Simulation summary

r2SCAN with half a core hole gives an O atom (neighbours Ga at 1.91 Å (which has 4 O), Ga at 1.92 Å (4 O), Ga at 1.97 Å (5 O), Zn at 2.06 Å (6 O)) in amorphous InGaZnO4 (sample 2, generated by quenching, no defect introduced, smeared by 1 eV, energy axis anchored to the peak position measured for ZnO) (remark: such values missed their lab check; a learned potential made the glass) an O K-edge onset energy (σ = 0.25 Mb) of 533.08 eV, an E_centroid (O K-edge XAS, 528–548 eV) of 539.73 eV, an energy position of peak 1 of 2 in the O K-edge X-ray absorption near-edge structure of 535.9 eV and an O K-edge NEXAFS peak energy (2nd peak out of 2) of 542.1 eV.